formula & case & method & remark & effective correlation energy U_eff at charge state -1 [eV] \\
\hline
O_i near the SiO2/4H-SiC interface, polar (0001) and (000-1) faces & 0.3 Å from interface 1 into the 4H-SiC, Si-face (0001) 4H-SiC in contact with SiO2, 1×C + 1×Si bonds for Q = 0, 2×Si bonds for Q = -2 & r²SCAN & one site in one model; its rebonding leaves an atom further out short of a bond; the defect moves or rebonds away from this site; its depth differs with its charge; the same calculation in HSE06 missed its lab check & -1.60 \\